Mo(110)/w-Al0.67Sc0.33N(0001)/Mo(110) capacitor in short circuit, 8 cation planes thick, ordered alloy with zigzag chains of the rarer cation, bcc Mo strained to fit the film, abrupt single-domain model, with 1 N added for each outermost cation at its top interface, at the top electrode by r²SCAN+rVV10 (remark: this method missed its lab check; an electrode reconstructed; includes any change in the interface's bonding) => ferroelectric modulation of the electron barrier height (polarisation away from minus towards the electrode) 0.07 eV, thick-film-scaled change in the interfacial barrier E_C − E_F on ferroelectric switching (P away from minus toward the electrode) 0.07 eV, screening length λ_eff 0.003 Å
α-cristobalite SiO2(101) with 4.9 Si-CH3 per nm², recoil ejection of CH3 from the surface, outward momentum normal to the surface imparted to the entire CH3 moiety, attached via 1 C–Si bond with its C lying 0.70 Å beneath the topmost atom, 1.63 nm² simulation cell, 0 K by r²SCAN molecular dynamics (remark: not checked against measurements) => est. post-escape outward K.E. of CH3 (recoil energy 4.817 eV) 0.03 eV, est. post-escape outward K.E. of CH3 (recoil energy 6.59 eV) 1.98 eV
LaAuIn in #189, r2SCAN-relaxed structure by r²SCAN + SOC => Sharvin conductance per unit area through the (0001) plane 0.365 ×10¹⁵ S/m², Sharvin conductance per unit area through the (10-10) plane 0.182 ×10¹⁵ S/m², Sharvin conductance per unit area through the (11-20) plane 0.181 ×10¹⁵ S/m², Sharvin conductance per unit area through the (10-11) plane 0.330 ×10¹⁵ S/m²
4H-carborundum in #186, diffusion of interstitial Al, path: the lowest for long-range travel within one plane, charge +1 by HSE06 (remark: a rival form or path lies close; not checked against measurements) => pressure derivative of the migration barrier, dE_m/dP 0.8 Å³, biaxial strain sensitivity of the activation energy for migration, (001) plane, tension positive -147 meV/%, min. dE_m/dε over orientations (uniaxial stress ∥ [100], tensile ε > 0) -156 meV/%, maximum strain derivative of the migration barrier over orientations, uniaxial stress along [100] (tensile strain positive) 72 meV/%
heavily doped Si (Fd-3m) with Ga substituting for 0.781% of the host atoms (3.9×10²⁰ cm⁻³), periodic neutral impurities, r2SCAN lattice of the undoped host, spin-orbit coupling neglected by r²SCAN (remark: the same calculation in HSE06 missed its lab check) => calculated Δ(E_C − E_V) of the pristine host with the same density p of jellium-compensated holes 0.008 eV, optical mass of the pristine host at the same hole density with compensating jellium 0.344 m_e, bare plasma frequency ω_p of the pristine host at equal hole density in a uniform neutralising background 1.25 eV
wurtzite ZnO with Mg on 33.3% of the cation sites, (0001) film at +1% biaxial strain, one quasi-random Zn32Mg16O48 cell, lowest unconstrained path found for polarization reversal in 48 formula units by HSE06 on r²SCAN+rVV10 geometries (remark: not checked against measurements) => polarization switching barrier 49.6 meV per formula unit
amorphous In-Ga-Zn oxide (In:Ga:Zn = 3:2:1), In atom (with a share of the trapped electrons; neighbours O at 2.10, 2.25, 2.33 and 2.40 Å; nearest metal In at 2.82 Å; 2.94 Å from the defect) at interstitial H (charge -1; as a hydroxyl; nearest metals In at 2.6 Å, In at 2.7 Å, In at 2.9 Å, In at 2.9 Å and Ga at 3.2 Å) by LAK on r²SCAN geometries (remark: such values missed their lab check, which had only other elements; a learned potential made the glass; it may ionize in a larger cell; metals trap two of the electrons, and in HSE06 such forms are almost never as stable as charge +1) => indium-115 quadrupolar coupling C_Q -298 MHz, quadrupole asymmetry parameter η 0.48
the aqueous cleavage of the Si-N bond of Si(NH2)2(OH)-NHSiH3 (a cluster model of silicon nitride) by F⁻ with NH4⁺, 3 further explicit waters, etchant at 1 mol/L, its parts already together, associative path by LC-ωPBE-D3(BJ)/SMD//B3LYP-D4 (remark: this method missed its lab check; in ωB97M-V/SMD it lies below a neighboring minimum, so is no barrier from that side) => Gibbs free energy of the second transition state (H transfer) relative to the separated reactants at 25 °C 25.5 kJ mol⁻¹, relative Gibbs energy of the third transition state (hydrogen transfer, 25 °C, separated reactants = 0) 0.7 kJ mol⁻¹
Al2Br6(s) → Al2Br6(g), molecular solid crystallizing in P21/c, primitive cell containing 2 formula units by PBE0-D4//rev-vdW-DF2 (remark: the same calculation in rev-vdW-DF2 missed its lab check on differences between like compounds) => ΔE_sub (static, no vibrations) 104.8 kJ mol⁻¹, enthalpy of sublimation at 298 K 100.0 kJ mol⁻¹, van der Waals (D4) contribution to the static-lattice sublimation energy 113.4 kJ mol⁻¹
fully oxygen-covered TiN(111), with the O adatoms extending the N sublattice and a third of them carrying H, Cl atom (bonded to Mo, and to Ti of the surface; Cl-Mo 2.37 Å, Cl-surface Ti 2.55 Å) of intact adsorbed MoOCl4, coverage 1.08 × 10¹⁴ cm⁻² by r²SCAN ΔSCF on r²SCAN+rVV10 geometries (remark: its lab check passed, but had no case like this; an idealized termination; a bond of the surface opens) => Cl 2p3/2 core-electron binding energy (CEBE) from E_F on a scale anchored to one measured line 198.94 eV
the gas-phase reaction Pb(OEt)2 → Pb(OEt) + OEt by CCSD(T)//PBE0-D3(BJ) (remark: not checked against measurements) => ΔH_diss(298 K) of the bond 280.4 kJ mol⁻¹
wurtzite Al0.83Sc0.17N with 12.5% Lu on the cation sublattice, zero external stress, random alloy modelled by one Al34Sc8Lu6N48 SQS by HSE06 (remark: the same calculation in r2SCAN+rVV10 missed its lab check) => high-frequency dielectric constant perpendicular to the c axis 4.68, electronic contribution-only relative permittivity ε_∞,33, 3 ∥ c 4.90